Experimentally, SiO2 (quartz, P3121) has a band gap of 9.0 eV (approximate).
Task: estimate the r2SCAN+D3(BJ) result for beta-cristobalite SiO2 (I-42d).
Answer: calculated band gap 6.7 eV

Task: estimate the r2SCAN+rVV10 result for C15 NbCr2 (Fd-3m).
Answer: calculated band gap 0.0 eV

Q: What does r2SCAN0 give for AlInBAs3 (Cm)?
A: The calculated band gap is 1.8 eV.

Q: What does DFT-HSE06 give for MgAuZn (Pm)?
A: The calculated band gap is 0.0 eV.